Simulation summary

Ni2Si (Pnma, No. 62), K substituting for Ni (K_Ni), the lowest of the inequivalent sites by PBEsol on r²SCAN geometries (remark: not checked against measurements) -> solution energy of K relative to bulk K and bulk Ni 6.31 eV
tellurium-doped AlAs (F-43m) with a dopant concentration of 6.8×10²⁰ atoms/cm³ (3.12% of the arsenic replaced), periodic array of neutral dopants, at the undoped r2SCAN lattice, no spin-orbit coupling by HSE06 on r²SCAN geometries (remark: this method missed its lab check) -> computed energy gap change due to doping, between the band edges of host character -0.023 eV
amorphous ternary oxide containing gallium and zinc in a mole ratio of 5 to 1, Ga atom (bonded to 4 O; to 5 O without the defect; 2.12 Å from the defect) at an O vacancy with one H 3.9 Å away (charge +1; as H on metal; the missing O was bonded to 3 Ga; the metals nearest to the vacant site are Ga at 1.8 Å, Ga at 2.1 Å, Ga at 2.4 Å, Ga at 2.9 Å and Ga at 3.2 Å) by HSE06 on r²SCAN geometries (remark: such values missed their lab check; a learned potential made the glass) -> nuclear quadrupole coupling constant C_Q of ⁷¹Ga 29.9 MHz
amorphous ternary oxide containing indium and gallium in a mole ratio of 1 to 1, H atom (neighbours Ga at 1.60 Å (which has 2 O), In at 2.02 Å (5 O); nearest O at 2.36 and 2.43 Å) at an O vacancy with one H 2.4 Å away (charge -1; as H on metal; the missing O was bonded to 1 In and 2 Ga; the metals nearest to the vacant site are Ga at 1.3 Å, In at 1.9 Å, Ga at 2.2 Å, Ga at 3.6 Å and In at 3.6 Å) by LAK on r²SCAN geometries (remark: such values missed their lab check, which had only other elements; a learned potential made the glass; metals trap two of the electrons, and in HSE06 such forms are almost never as stable as charge +1) -> nuclear quadrupole coupling constant C_Q of ²H 0.096 MHz, quadrupole asymmetry parameter η 0.05
SnSSe (Se-Sn-S from the top) on GaSe in the AbbA BaC stacking, sites lettered from the bottom, anions in capitals, strained to a common lattice by r²SCAN+rVV10 (remark: not checked against measurements) -> interlayer gap Δz between the interfacial atomic planes 3.173 angstrom, electrostatic potential jump from the vacuum below to the vacuum above 216.6 mV, interlayer shear mode (SM) frequency for rigid layers 14.8 cm-1, wavenumber of the rigid-layer breathing mode 27.2 cm-1, net number of electrons transferred per unit area from the lower layer to the upper layer 2.76 ×10¹² cm⁻²
anatase TiO2 with 1 La for Ti and 1 interstitial Li in 16 formula units, lowest arrangement found, stress-free, space group P1, the ideal anatase cell's axes a ≤ b by PBEsol on r²SCAN+rVV10 geometries (remark: this method missed its lab check) -> ion-clamped dielectric constant in the a direction 6.31, ε^∞_bb 6.27, ε^∞_cc 5.80
the aqueous cleavage of the Si-O bond of Si(NH2)3-OSiH3 (a cluster model of silicon oxynitride) by F⁻ with NH4⁺, 3 further explicit waters, etchant at 1 mol/L, its parts already together, associative path by ωB97M-V/SMD//B3LYP-D4 (remark: this method missed its lab check) -> ΔE_elec of the adduct intermediate Int3 vs. separated reactants -109.2 kJ/mol, ΔE_elec of TS4 (Si–O cleavage) vs. separated reactants -38.0 kJ/mol, ΔE_elec of the product complex vs. separated reactants -76.8 kJ/mol
RuSi (Pm-3m, No. 221), manganese impurity atoms dissolved, rich limits set by the pure elements or spontaneous vacancies, ignoring other compounds by DFT (r2SCAN) (remark: this method missed its lab check; this route is in doubt) -> equilibrium activation energy for diffusion by the Ru vacancy mechanism, relative to its most stable site (Ru-rich limit) 4.93 eV, activation energy for Ru-vacancy-mediated diffusion at equilibrium under Si-rich conditions, referenced to the most stable site 4.64 eV
α-cristobalite SiO2(101) with 4.9 Q³ silanols/nm², S atom (in C6H17HfN2S; bonded to H and Hf; accepting an H bond from O) of the adsorbed product of the step O-Hf(NEtMe)3* + H2S → O-Hf(NEtMe)2(SH)* + HNEtMe (earlier: Hf(NEtMe)4 binds at O-H and loses NEtMe as HNEtMe), coverage 0.61 per nm² by HSE06 ΔSCF on r²SCAN+rVV10 geometries (remark: its lab check passed, but had no case like this; the product may have lower forms) -> S 2p3/2 core-level binding energy (CLBE, from the surface's pre-adsorption vacuum level, aligned to one measured peak) 167.54 eV
CH3C(CH)NC(CH2)NC(CH2)CH3 adsorbed on η2-CuAl(001) terminated by Al and Cu (axes b < c < a) by rev-vdW-DF2 (remark: this method missed its lab check) -> formation energy relative to CH4(g), NH3(g) and H2(g) 7.11 eV
oxygen-vacancy–nitrogen complex near the interface of an amorphous HfO2 film on amorphous SiO2, 2.0 Å into the amorphous HfO2 from interface 1 by DFT (r2SCAN) (remark: one site in one model; the glass itself may hold the carrier; includes a wider rearrangement of the stack; the same calculation in HSE06 missed its lab check) -> Fermi level above the amorphous HfO2 VBM at which charge states +3 and -1 have equal formation energy 0.71 eV
polar orthorhombic HfO2 (Pca21, No. 29), Ta substituting for Hf (Ta_Hf), charge -2, spin 1/2, about C1 symmetry by r²SCAN on HSE06 geometries (remark: this charge is never the stable one; the electron may be partly the host's own) -> total net spin on hafnium atoms 0.14 electrons, total net spin on oxygen atoms 0.26 electrons, total net spin on tantalum atoms 0.60 electrons
bixbyite In2O3 (Ia-3), C on O's site next to Ga on In's site, charge +4, C1 symmetry, local vibrational mode: the 2nd highest of 3 found about its light atoms by PBEsol at r²SCAN's lattice (remark: its lab check passed, but had no case like this; the defect has a further local mode, which wasn't calculated) -> harmonic vibrational frequency 1356 cm-1
the reaction Al(N(CH3)2)(acac)* → Al(N(CH3)2)* + acac* on Al-terminated NiAl(100), acac: acetylacetonate by harmonic transition-state theory on optB88-vdW//rev-vdW-DF2 (remark: the same calculation in rev-vdW-DF2 missed its lab check on barriers) -> log10 of the forward rate constant in s⁻¹ at 200 °C 2.2, log10 of the forward rate constant in s⁻¹ at 300 °C 4.2, log10 of the forward rate constant in s⁻¹ at 400 °C 5.7, log₁₀(k_−1/s⁻¹), reverse step, per site with θ = 1 for each reacting adsorbate, T = 300 °C 6.1
AlN, pair made of Hf substituting for Al and a native N interstitial (Hf_Al–N_i), in its lowest form at each charge by DD-r²SCAN (remark: not checked against measurements) -> relaxation volume for q = -2, EF at the VBM 17.3 Å^3, relaxation volume at charge -2, Fermi level at the bottom of the conduction band 3.2 Å^3, dE_f/dε_∥ ((001) biaxial strain, tension positive, charge state -2, EF = E_VBM) -692 meV/%, dE_f/dε for uniaxial stress ∥ [100] (ε > 0 in tension, q = -2, EF = E_VBM, min. over orientations) -270 meV/%, max. dE_f/dε over orientations (uniaxial stress ∥ [100], tensile ε > 0, q = -2, EF = E_VBM) -198 meV/%
polar Pca2_1 ZrO2(001) slab between the (110) faces of two molybdenum electrodes shorted together, 8 cation planes thick, bcc Mo strained to fit the film, abrupt single-domain model, polarization counted from cubic fluorite, with 1/2 O removed and 1/2 F added for each outermost cation at its top interface, polarized toward the top interface, at the interface that the polarization points toward by r²SCAN+rVV10 (remark: not checked against measurements) -> distance along the interface normal from the film's last cations to the 1st electrode layer 2.57 angstrom, buckling of the interfacial electrode plane 0.32 angstrom, areal charge density σ of the nearer electrode half from Bader analysis -1.18 e/nm², mean Bader charge q_Bader of the film's outermost F -0.82 e, mean Bader charge q_Bader of the film's outermost O -1.27 e, z(outermost F) − z(outermost cations) in the film (z pointing outward) 0.48 angstrom